Simulation summary

[r2SCAN] Hf2Ti2Pd (space group I4/mmm), spin-paired calculation: shear modulus G = 42.6 GPa, Young's modulus = 115 GPa